First-principles data

We ran HSE06 on Cl on O's site next to interstitial O in monoclinic ZrO2 in P21/c (charge -2, spin 1/2, on the O site with 3 Zr at a mean 2.09 Å, about C1 symmetry, nucleus: Zr with 7 O at 2.05 to 2.21 Å, 3.38 Å from the atom with the most spin) (remark: hardly checked against measurements for such a metal; much of the isotropic part may be the PAW potential's error; the isotropic part is numerically unsure by about 3 MHz; the orbital term is left out, and may be large; the isotropic part lacks core polarization) and found that its zirconium-91 principal hyperfine coupling (smallest in magnitude) is -4.48 MHz, its ⁹¹Zr principal hyperfine coupling constant of intermediate magnitude is -6.07 MHz and its A(⁹¹Zr) principal value (largest in magnitude) is -6.62 MHz. We ran HSE06 on N_O-N_O in ordered Hf0.5Zr0.5O2 in Pc (polar orthorhombic phase, Hf and Zr in alternate (001) planes, charge -1, spin 1/2, on the O site with 2 Hf and 1 Zr at a mean 2.11 Å and the O site with 2 Hf and 2 Zr at a mean 2.19 Å, about C1 symmetry, nucleus: Zr with 5 O at 2.06 to 2.29 Å and 2 N at 2.09 to 2.21 Å, 2.21 Å from the atom with the most spin) (remark: this charge is never the stable one; the isotropic part is numerically unsure by about 3 MHz; the isotropic part lacks core polarization) and found that its zirconium-91 principal hyperfine coupling (smallest in magnitude) is 13.6 MHz, its ⁹¹Zr principal hyperfine coupling constant of intermediate magnitude is 14.1 MHz and its A(⁹¹Zr) principal value (largest in magnitude) is 14.5 MHz.